gas-phase dissociation Ti(NMe2)3(OSiH3) → Ti(NMe2)2(OSiH3) + NMe2 by PBE0-D3(BJ)//ωB97X-D3(BJ) (remark: not checked against measurements) => bond dissociation energy at 0 K 3.21 eV
the gas-phase dissociation WO2H(OiPr) → WO2H + OiPr by CCSD(T)//ωB97X-D3(BJ) (remark: not checked against measurements; some of this molecule's thresholds have a large triples correction) => bond dissociation energy at 0 K 5.21 eV
gas-phase dissociation Mg(EtCp)(NH2) → Mg(NH2) + EtCp by CCSD(T)//ωB97X-D3(BJ) (remark: not checked against measurements) => bond dissociation energy at 0 K 3.58 eV
gas-phase dissociation YCl3(NMe3) → YCl3 + NMe3 by PBE0-D3(BJ)//ωB97X-D3(BJ) (remark: not checked against measurements) => bond dissociation energy at 0 K 1.72 eV
vapor-phase LaCl₂(NiPr₂) splitting into neutral LaCl₂ and NiPr₂ fragments by PBE0-D3(BJ)//ωB97X-D3(BJ) (remark: not checked against measurements) => bond dissociation energy at 0 K 3.66 eV
gas-phase dissociation BMe2(CH2SiMe3) → BMe2 + CH2SiMe3 by r2SCAN-D4//ωB97X-D3(BJ) (remark: not checked against measurements) => bond dissociation energy at 0 K 4.16 eV
gas-phase dissociation Pt(CO)2(NCMe) → Pt(CO)2 + MeCN, NCMe: acetonitrile by PBE0-D3(BJ)//ωB97X-D3(BJ) (remark: not checked against measurements) => bond dissociation energy at 0 K 0.54 eV
gas-phase dissociation Nb(tBu)F4 → Nb(tBu)F3 + F by r2SCAN-D4//ωB97X-D3(BJ) (remark: not checked against measurements) => bond dissociation energy at 0 K 5.54 eV
gas-phase dissociation Cu(acac)(thf) → Cu(thf) + acac, acac: acetylacetonato, thf: tetrahydrofuran by PBE0-D3(BJ)//ωB97X-D3(BJ) (remark: not checked against measurements) => bond dissociation energy at 0 K 3.83 eV
gas-phase dissociation ScCl2(NEt2) → ScCl2 + NEt2 by B2GP-PLYP-D3(BJ)//ωB97X-D3(BJ) (remark: not checked against measurements) => bond dissociation energy at 0 K 4.14 eV
gas-phase dissociation AsMe2(SiMe3) → AsMe(SiMe3) + CH3 by B2GP-PLYP-D3(BJ)//ωB97X-D3(BJ) (remark: not checked against measurements) => bond dissociation energy at 0 K 2.62 eV
the gas-phase dissociation TiCl4(OH2) → TiCl3(OH2) + Cl by CCSD(T)//ωB97X-D3(BJ) (remark: not checked against measurements; some of this molecule's thresholds have a large triples correction) => bond dissociation energy at 0 K 3.34 eV
gas-phase dissociation NbF5(SMe2) → NbF4(SMe2) + F by PBE0-D3(BJ)//ωB97X-D3(BJ) (remark: not checked against measurements) => bond dissociation energy at 0 K 5.23 eV
gas-phase dissociation TeH(NEt2) → Te(NEt2) + H by B2GP-PLYP-D3(BJ)//ωB97X-D3(BJ) (remark: not checked against measurements) => bond dissociation energy at 0 K 2.37 eV
gas-phase dissociation Co(CO)2(NO)(NMe3) → Co(CO)2(NO) + NMe3 by B2GP-PLYP-D3(BJ)//ωB97X-D3(BJ) (remark: not checked against measurements) => bond dissociation energy at 0 K 1.25 eV
the gas-phase dissociation Sc(NHMe)3 → Sc(NHMe)2 + NHMe by ωB97M-V//ωB97X-D3(BJ) (remark: not checked against measurements) => bond dissociation energy at 0 K 4.01 eV
gas-phase dissociation TiH(vinyl)3 → Ti(vinyl)3 + H by PBE0-D3(BJ)//ωB97X-D3(BJ) (remark: not checked against measurements) => bond dissociation energy at 0 K 2.39 eV
gas-phase dissociation TePh2 → TePh + Ph by PBE0-D3(BJ)//ωB97X-D3(BJ) (remark: not checked against measurements) => bond dissociation energy at 0 K 2.63 eV
gas-phase dissociation CoCp(CO)(SMe2) → CoCp(CO) + Me2S by ωB97M-V//ωB97X-D3(BJ) (remark: not checked against measurements; a ground state's spin is unsure) => bond dissociation energy at 0 K 0.59 eV
gas-phase dissociation LaCl3(PMe3) → LaCl3 + PMe3 by B2GP-PLYP-D3(BJ)//ωB97X-D3(BJ) (remark: not checked against measurements) => bond dissociation energy at 0 K 1.44 eV
gas-phase dissociation B(NH2)(NHtBu)2 → B(NH2)(NHtBu) + NHtBu by PBE0-D3(BJ)//ωB97X-D3(BJ) (remark: not checked against measurements) => bond dissociation energy at 0 K 4.74 eV
the gas-phase dissociation InCl2(hfac) → InCl(hfac) + Cl, hfac: hexafluoroacetylacetonato by r2SCAN-D4//ωB97X-D3(BJ) (remark: not checked against measurements) => bond dissociation energy at 0 K 3.79 eV
the gas-phase dissociation Mo(MeCp)(NO) → Mo(NO) + MeCp by CCSD(T)//ωB97X-D3(BJ) (remark: not checked against measurements; some of this molecule's thresholds have a large triples correction; a ground state's spin is unsure; spin-contaminated) => bond dissociation energy at 0 K 3.81 eV
gas-phase Cl-atom elimination from YCl₃(py), leaving YCl₂(py), py: pyridine by B2GP-PLYP-D3(BJ)//ωB97X-D3(BJ) (remark: not checked against measurements) => bond dissociation energy at 0 K 5.29 eV